Simulation summary

compound & symmetry & case & method & remark & result \\
\hline
CuAsSe$_{2}$ & Pnma, orthorhombic & - & TASK & - & reciprocal of the direction-averaged inverse hole effective mass 0.366 mₑ \\
La$_{4}$AsTe$_{7}$ & P$\bar{4}$m2, tetragonal & neutral Te vacancy (site 3 of 5), supercell size: 24 atoms & r2SCAN & doubtful & DOS within ~0.4 eV of E$_{F}$ 0.150 states/eV per atom \\